r2SCAN gives Y3ZnS2 [#71] a formation energy per atom of -1.62 eV/atom.